DFT results

compound  symmetry  system  functional  remark  result
triclinic Ta2Ru5Al3 intermetallic  P-1, #2  Si incorporated on the Al sublattice (site 1 of 2), 1 of 9 replaced  r2SCAN meta-GGA  -  mean density of states in a window of roughly ±0.4 eV centred on E_F 0.319 states/eV per atom
UAl3  Pm-3m  Sn substituting for Al, 1 in 24  DFT (PBEsol)  not the ground state  mean density of states in a window of roughly ±0.4 eV centred on E_F 1.583 states/eV per atom; spin polarization ratio near the Fermi energy 45.17 %; maximum site-projected spin moment 1.748 μ_B
trigonal ordered Ta0.75Nb1.25C  P3m1, #156  W incorporated on the Ta sublattice (site 1 of 3), 1 of 12 replaced  HSE03  -  mean density of states in a window of roughly ±0.4 eV centred on E_F 0.280 states/eV per atom
La6In2O  Fm-3m  -  MS1  -  mean density of states in a window of roughly ±0.4 eV centred on E_F 0.984 states/eV per atom
Ni4Au3In2  C2/m  -  AM05  -  mean density of states in a window of roughly ±0.4 eV centred on E_F 0.691 states/eV per atom
tetragonal ordered La3In0.75Al0.25  P4/mmm, #123  neutral In vacancy (site 2 of 2), supercell of 32 atoms  DFT (PBEsol)  -  mean density of states in a window of roughly ±0.4 eV centred on E_F 1.310 states/eV per atom
tetragonal TaW4Ge2Si8  I4/mmm, #139  Al incorporated on the Si sublattice (site 2 of 4), Al doping level: 6.25%  DFT (PBEsol)  -  mean density of states in a window of roughly ±0.4 eV centred on E_F 0.214 states/eV per atom
SrCu2SnSb2  P-3m1  -  HSE06 hybrid DFT  -  mean density of states in a window of roughly ±0.4 eV centred on E_F 0.090 states/eV per atom
ZrCoCuSi2  F222  -  r2SCAN meta-GGA  -  mean density of states in a window of roughly ±0.4 eV centred on E_F 0.640 states/eV per atom
Hf4Zr3TiO4  Cm  -  vdW-DF-cx  -  mean density of states in a window of roughly ±0.4 eV centred on E_F 0.333 states/eV per atom
hexagonal Hf2GeSb  P63/mmc, #194  neutral antisite Ge on the Hf sublattice, supercell of 32 atoms  HSE06 hybrid DFT  -  mean density of states in a window of roughly ±0.4 eV centred on E_F 0.363 states/eV per atom
monoclinic hafnium tantalum niobium carbide (Hf3Ta4NbC8)  P2/m, #10  P incorporated on the C sublattice (next to 3 Hf, 1 Nb and 2 Ta), 1 of 16 replaced  HISS  -  mean density of states in a window of roughly ±0.4 eV centred on E_F 0.227 states/eV per atom
orthorhombic ordered CoTeCl0.5Br0.5  Pmm2, #25  -  DFT-LDA  doubtful  mean density of states in a window of roughly ±0.4 eV centred on E_F 1.196 states/eV per atom
hexagonal Ti4C2SbP  P-6m2, #187  -  r2SCAN meta-GGA  -  mean density of states in a window of roughly ±0.4 eV centred on E_F 0.481 states/eV per atom
monoclinic lanthanum iridium oxide (La5Ir2O12)  C2/m, #12  -  HSE12s  doubtful: a missing or small moment may come from starting with too little spin, or none  mean density of states in a window of roughly ±0.4 eV centred on E_F 0.195 states/eV per atom
HfTaC2  R-3m  Nb substituting for Ta, 1 in 7  DFT-LDA  -  mean density of states in a window of roughly ±0.4 eV centred on E_F 0.278 states/eV per atom